Crystal & Space group & Theory & Result & lab value \\
\hline
Er4PdTe3 & Cmmm & r²SCAN+rVV10 & calculated density 8.86 g/cm3; formation energy ΔEcp relative to the most competing phases 47 meV/atom; density of states at the Fermi energy 0.48 per eV per atom & - \\
K1 Pt2 Te3 & R-3m & r²SCAN+rVV10 & calculated density 7.67 g/cm3; formation energy ΔEcp relative to the most competing phases -13 meV/atom; crystal binding energy relative to isolated atoms 4.09 eV per atom & - \\
YbO & Fm-3m & r²SCAN+rVV10 & calculated density 11.74 g/cm3; formation energy ΔEcp relative to the most competing phases -169 meV/atom; crystal binding energy relative to isolated atoms 5.81 eV per atom & - \\
Ba15 Cr1 Sn8 Te24 & P1 & HSEsol & calculated density 5.38 g/cm3; formation energy ΔEcp relative to the most competing phases 72 meV/atom & - \\
CaZnSi2O6 clinopyroxene & - & r2SCAN & calculated density 3.85 g/cm3; formation energy ΔEcp relative to the most competing phases 9 meV/atom; crystal binding energy relative to isolated atoms 5.85 eV per atom & - \\
Ca2Si5N8 & Cc & r2SCAN & calculated density 3.07 g/cm3; formation energy ΔEcp relative to the most competing phases -38 meV/atom; crystal binding energy relative to isolated atoms 5.80 eV per atom & - \\
WRh7 & C2/m & r2SCAN & calculated density 13.46 g/cm3; formation energy ΔEcp relative to the most competing phases 56 meV/atom; crystal binding energy relative to isolated atoms 5.86 eV per atom; density of states at the Fermi energy 1.32 per eV per atom & - \\
Ca4 Cu3 Pd1 & Pmm2 & LDA & calculated density 4.39 g/cm3; formation energy ΔEcp relative to the most competing phases 18 meV/atom; density of states at the Fermi energy 0.43 per eV per atom & - \\
Bi4 S9 Sb2 & C2/c & r²SCAN+rVV10 & calculated density 5.46 g/cm3; formation energy ΔEcp relative to the most competing phases 75 meV/atom; crystal binding energy relative to isolated atoms 3.23 eV per atom & - \\
beta-Nb2C & P-31m & r2SCAN & calculated density 7.80 g/cm3; formation energy ΔEcp relative to the most competing phases 21 meV/atom; crystal binding energy relative to isolated atoms 7.40 eV per atom; density of states at the Fermi energy 0.37 per eV per atom & Nb2C (hexagonal): density 7.8 g/cm³ (298 K); Nb2C (hexagonal, P63/mmc): cohesive energy 8.1 eV per atom (atomization energy from thermochemical data at 298 K) \\
Ag2 Au3 & P4/m & r²SCAN+rVV10 & calculated density 15.70 g/cm3; formation energy ΔEcp relative to the most competing phases 0 meV/atom; crystal binding energy relative to isolated atoms 3.63 eV per atom; density of states at the Fermi energy 0.25 per eV per atom & - \\
Cu1 Rh3 Sc4 & P4/mmm & r2SCAN & calculated density 6.87 g/cm3; formation energy ΔEcp relative to the most competing phases 5 meV/atom; crystal binding energy relative to isolated atoms 5.41 eV per atom; density of states at the Fermi energy 0.39 per eV per atom & - \\
Gd1 Te6 Th1 & Amm2 & r²SCAN+rVV10 & calculated density 7.72 g/cm3; formation energy ΔEcp relative to the most competing phases 4 meV/atom; crystal binding energy relative to isolated atoms 4.32 eV per atom; density of states at the Fermi energy 0.22 per eV per atom & - \\
VPd5 & Cmmm & r2SCAN & calculated density 10.99 g/cm3; formation energy ΔEcp relative to the most competing phases -9 meV/atom; crystal binding energy relative to isolated atoms 4.41 eV per atom; density of states at the Fermi energy 1.03 per eV per atom & - \\
Ag2 O3 Si1 & P212121 & r2SCAN & calculated density 6.01 g/cm3; formation energy ΔEcp relative to the most competing phases 13 meV/atom; crystal binding energy relative to isolated atoms 4.71 eV per atom & density 6070 kg/m³ (orthorhombic) \\
Mn2 Pd7 Sn3 & I4/mmm & r2SCAN & calculated density 10.30 g/cm3; formation energy ΔEcp relative to the most competing phases 18 meV/atom; crystal binding energy relative to isolated atoms 4.24 eV per atom; density of states at the Fermi energy 0.38 per eV per atom & - \\